First-principles data

With SevenNet-l3i5 (machine-learned potential), we obtain for FeAlGe [P4/nmm, tetragonal] a mean atomic volume of 14 Å^3/atom.

With Stillinger-Weber (force field), we obtain for Cd2HgSe3 [Cc] (+0.75% biaxial strain in the (001) plane) a mean atomic volume of 28 Å^3/atom.

Calculations on NbCo4Al [F-43m] (-1.5% uniaxial strain along [001]) with DFT (PBEsol) yield a mean atomic volume of 12 Å^3/atom.

Calculations on Sr2Ga2Al2TeS7 [Cm, monoclinic] (-2.4% strain applied along the [100] axis) with PET-OMAD-S (machine-learned potential) yield a mean atomic volume of 24 Å^3/atom.

With DFT (PBEsol), we obtain for Ag4PbSiS6 [Cm, monoclinic] a mean atomic volume of 23 Å^3/atom.

With DFT-LDA, we obtain for HfPd6In [P4/mmm] a mean atomic volume of 15 Å^3/atom.

With r2SCAN meta-GGA, we obtain for Sn4SSeTe2 [R3m, rhombohedral] ((11-20) plane strained biaxially by +1.2%) a mean atomic volume of 30 Å^3/atom.

Calculations on HfZrSeTe3 [Cm] with r2SCAN+D3(BJ) yield a mean atomic volume of 30 Å^3/atom.